Calculated properties

Calculations on the reaction O-SiH3* + O3 → O-SiH2(OOOH)* (oxidant's insertion; following O-H* + SiH3(NiPr2) → O-SiH3* + HNiPr2; the grafted Si is bonded to one O of the surface) on α-cristobalite SiO2(101) with 4.9 single silanols per nm² (1.63 nm² cell) with RPBE//r²SCAN+rVV10 (remark: not checked against measurements) yield an adsorption energy prior to reaction, negative for binding of 0.06 eV and a reaction energy with the separated reactants as the zero of energy, to the product of -3.02 eV.